Computed values

HSE run on c-silicon, Mg substitutional (MgSi), charge 0, spin 1, about C3v symmetry, nucleus: Si with 3 Si at 2.33 Å and 1 Mg at 2.49 Å, 4.18 Å from the atom with the most spin (remark: rough, as it's sensitive to the k-mesh; the isotropic part lacks core polarization) finished: Si-29 contact hyperfine constant = 6.67 MHz, anisotropic part b of the silicon-29 hyperfine interaction (where A∥ = a + 2b) = 0.32 MHz
DD-PBE0 on HSE06 geometries run on 4H-silicon carbide, interstitial O atom (O_i), 4H polytype, charge +1, spin 1/2, about Cs symmetry, nucleus: Si with 4 C at 1.81 to 1.87 Å, 1.81 Å from the atom with the most spin, mean of 2 alike (remark: the isotropic part lacks core polarization) finished: Si-29 contact hyperfine constant = 31.0 MHz, anisotropic part b of the silicon-29 hyperfine interaction (where A∥ = a + 2b) = 1.18 MHz